Computed values

Task: estimate the PBEsol result for the point defect Vac_{Hf}⁰ in MgHfRhGa (#216) (32-atom cell).
Answer: mean density of states in a window of roughly ±0.4 eV centred on E_F 0.510 states/eV per atom

Q: What does PBEsol give for Ti3Ir (Fm-3m)?
A: The mean density of states in a window of roughly ±0.4 eV centred on E_F is 1.424 states/eV per atom.

Q: What does PBEsol give for the point defect Hf_{Mo}⁰ in Hf₂MoPd (#225) (32-atom cell)?
A: The mean density of states in a window of roughly ±0.4 eV centred on E_F is 0.617 states/eV per atom.

Q: What does PBEsol give for a neutral Al-on-Sc antisite (site 1 of 4) in Sc9ZrAl2 (P4/mmm) (24-atom cell)?
A: The mean density of states in a window of roughly ±0.4 eV centred on E_F is 1.242 states/eV per atom.

Task: estimate the r2SCAN result for the point defect Sb_{Hf} in Hf₃Zn₃N (#227) (1 in 12).
Answer: mean density of states in a window of roughly ±0.4 eV centred on E_F 0.478 states/eV per atom

Q: What does r2SCAN+SOC give for Ga substituting for Ge in La4Ge2As (I-42d) (1 in 8)?
A: The mean density of states in a window of roughly ±0.4 eV centred on E_F is 0.692 states/eV per atom.

Task: estimate the PBEsol result for Ru substituting for Co (next to 10 Co and 2 Pd) in Co8Pd (I4/mmm) (1 in 24).
Answer: mean density of states in a window of roughly ±0.4 eV centred on E_F 1.167 states/eV per atom, spin polarisation near the Fermi level -48.36 % and maximum local spin moment 1.775 μB

Q: What does HSE06 give for cubic Laves phase ScCo₂ (remark: doubtful: the cells may be in different spin or electronic states, so their differences needn't come from the stated change)?
A: The mean density of states in a window of roughly ±0.4 eV centred on E_F is 0.441 states/eV per atom, the spin polarisation near the Fermi level is -36.78 % and the maximum local spin moment is 1.672 μB.

Task: estimate the HSE06 result for a neutral Te vacancy in Sc2TeSe (R-3m) (28-atom cell).
Answer: mean density of states in a window of roughly ±0.4 eV centred on E_F 0.486 states/eV per atom

Q: What does optB88-vdW give for MgSc₂Hf (#123)?
A: The mean density of states in a window of roughly ±0.4 eV centred on E_F is 1.094 states/eV per atom.

Q: What does PBEsol give for Sc₃AsSe (#11)?
A: The mean density of states in a window of roughly ±0.4 eV centred on E_F is 0.757 states/eV per atom.

Q: What does MS1 give for antiperovskite Cu₄N (#221)?
A: The mean density of states in a window of roughly ±0.4 eV centred on E_F is 0.327 states/eV per atom.